Calculated properties

With HSE06 on r2SCAN geometries, we obtain for a Zn atom (bonded to 4 O; 3.47 Å from the defect) at an O vacancy holding one H (charge +1; as H on metal; the missing O was bonded to 1 Ga and 2 Zn; nearest metals Ga at 1.7 Å, Zn at 1.9 Å, Zn at 2.1 Å, Ga at 3.2 Å and Zn at 3.2 Å) in amorphous Ga-Zn mixed oxide with a molar Ga-to-Zn ratio of 1:5 (remark: such values missed their lab check; a learned potential made the glass) a quadrupole coupling C_Q of ⁶⁷Zn of -17.4 MHz. With r²SCAN, we obtain for a Zn atom (neighbours O at 1.93, 1.94 and 1.94 Å; H at 1.66 Å; nearest metal Zn at 2.80 Å; 1.66 Å from the defect) at an O vacancy with one H 2.4 Å away (charge -1; as H on metal; the missing O was bonded to 3 In and 1 Ga; the metals nearest to the vacant site are Ga at 1.4 Å, In at 1.9 Å, In at 2.1 Å, In at 2.5 Å and Ga at 3.4 Å) in InGaZnO4 in the amorphous state (remark: such values missed their lab check; a learned potential made the glass; it may ionize in a larger cell; metals trap two of the electrons, and in HSE06 such forms are almost never as stable as charge +1) a quadrupole coupling C_Q of ⁶⁷Zn of -12.3 MHz and a field-gradient asymmetry η of 0.89. Calculations on a Zn atom (bonded to 4 O and 1 H; to 4 O without the defect; 1.83 Å from the defect) at interstitial H (charge -1; as H on metal; nearest metals Zn at 1.7 Å, Zn at 1.8 Å, In at 3.0 Å, Ga at 3.0 Å and In at 3.2 Å) in amorphous indium gallium zinc oxide with an atomic ratio of In:Ga:Zn = 2:1:2 with HSE06 on r2SCAN geometries (remark: such values missed their lab check; a learned potential made the glass; usually not the lowest form at this charge) yield a quadrupole coupling C_Q of ⁶⁷Zn of -19.6 MHz. With HSE06 on r2SCAN geometries, we obtain for a Zn atom (bonded to 4 O; 3.39 Å from the defect) at an O vacancy (charge +2; the missing O was bonded to 1 Ga and 3 Zn; nearest metals Zn at 2.1 Å, Zn at 2.3 Å, Ga at 2.9 Å, Zn at 2.9 Å and Zn at 3.4 Å) in amorphous In-Ga-Zn oxide (In:Ga:Zn = 1:1:2) (remark: such values missed their lab check; a learned potential made the glass) a quadrupole coupling C_Q of ⁶⁷Zn of -11.2 MHz. Calculations on a Zn atom (bonded to 4 O at 1.93 to 2.08 Å) in amorphous In-Zn oxide (In:Zn = 1:5) (defect-free, quenched sample 6) with LAK on r2SCAN geometries (remark: such values missed their lab check; a learned potential made the glass) yield a quadrupole coupling C_Q of ⁶⁷Zn of 31.5 MHz. With LAK on r2SCAN geometries, we obtain for a Zn atom (bonded to 4 O; 2.36 Å from the defect) at interstitial H (charge -1; as a hydroxyl; nearest metals Zn at 2.2 Å, Zn at 2.4 Å, Zn at 2.5 Å, Zn at 2.5 Å and Zn at 2.6 Å) in amorphous In-Zn mixed oxide with a molar In-to-Zn ratio of 1:3 (remark: such values missed their lab check; a learned potential made the glass; it may ionize in a larger cell; metals trap two of the electrons, and in HSE06 such forms are almost never as stable as charge +1) a quadrupole coupling C_Q of ⁶⁷Zn of 19.6 MHz. Calculations on a Zn atom (bonded to 4 O; 3.57 Å from the defect) at interstitial H (charge -1; as a hydroxyl; nearest metals Zn at 2.2 Å, Zn at 2.3 Å, Ga at 2.4 Å, Ga at 2.5 Å and Zn at 2.6 Å) in amorphous Ga-Zn oxide (Ga:Zn = 1:1) with r²SCAN (remark: such values missed their lab check; a learned potential made the glass; metals trap two of the electrons; includes a lasting rearrangement of the glass) yield a quadrupole coupling C_Q of ⁶⁷Zn of 40.8 MHz and a field-gradient asymmetry η of 0.13. Calculations on a Zn atom (bonded to 3 O; 1.44 Å from the defect) at an O vacancy with one H 4.2 Å away (charge -1; as H on metal; the missing O was bonded to 1 Ga and 3 Zn; the metals nearest to the vacant site are Zn at 1.4 Å, Zn at 1.4 Å, Zn at 1.6 Å, Zn at 3.4 Å and Zn at 3.4 Å) in amorphous indium gallium zinc oxide with an atomic ratio of In:Ga:Zn = 1:3:6 with HSE06 on r2SCAN geometries (remark: such values missed their lab check; a learned potential made the glass; metals trap two of the electrons, and in HSE06 such forms are almost never as stable as charge +1) yield a quadrupole coupling C_Q of ⁶⁷Zn of 22.1 MHz. With HSE06 on r2SCAN geometries, we obtain for a Zn atom (neighbours O at 1.97, 1.98, 1.98 and 2.01 Å; nearest metal Zn at 2.90 Å; 3.42 Å from the defect) at interstitial H (charge +1; as a hydroxyl; nearest metals Zn at 2.3 Å, In at 2.5 Å, In at 2.6 Å, In at 2.8 Å and In at 2.9 Å) in amorphous In-Zn mixed oxide with a molar In-to-Zn ratio of 1:2 (remark: such values missed their lab check; a learned potential made the glass) a quadrupole coupling C_Q of ⁶⁷Zn of 8.5 MHz and a field-gradient asymmetry η of 0.76. With r2SCAN with semicore states, we obtain for a Zn atom (bonded to 4 O at 1.88 to 2.00 Å) in amorphous In-Ga-Zn oxide (In:Ga:Zn = 1:1:4) (defect-free, quenched sample 6) (remark: such values missed their lab check; a learned potential made the glass) a quadrupole coupling C_Q of ⁶⁷Zn of -18.2 MHz. With r²SCAN, we obtain for a Zn atom (bonded to 4 O; 2.59 Å from the defect) at interstitial H (charge -1; as a hydroxyl; nearest metals Ga at 2.3 Å, Zn at 2.6 Å, In at 2.7 Å, Ga at 2.7 Å and Ga at 3.0 Å) in amorphous indium gallium zinc oxide with an atomic ratio of In:Ga:Zn = 3:2:1 (remark: such values missed their lab check; a learned potential made the glass; it may ionize in a larger cell; metals trap two of the electrons, and in HSE06 such forms are almost never as stable as charge +1) a quadrupole coupling C_Q of ⁶⁷Zn of 26.1 MHz and a field-gradient asymmetry η of 0.19. With r²SCAN, we obtain for a Zn atom (bonded to 4 O; 2.48 Å from the defect) at interstitial H (charge -1; as H on metal; nearest metals Zn at 1.6 Å, Zn at 1.7 Å, Ga at 2.5 Å, Zn at 2.5 Å and Ga at 3.0 Å) in amorphous In-Ga-Zn oxide (In:Ga:Zn = 2:1:3) (remark: such values missed their lab check; a learned potential made the glass; usually not the lowest form at this charge) a quadrupole coupling C_Q of ⁶⁷Zn of 27.0 MHz and a field-gradient asymmetry η of 0.34.